r²SCAN gives Al$_{3}$V$_{4}$Hf$_{2}$C$_{3}$ in C2/c a C 2p electron count per atom (filled states) of 3.3 and an occupied C 2p band centre relative to E$_{F}$ of -4.26 eV.

r2SCAN+rVV10 gives C16H16O5S in P-1 a S 3p electron count per atom (filled states) of 1.4 and a S 3p-band center vs. VBM (occupied states) of -7.19 eV.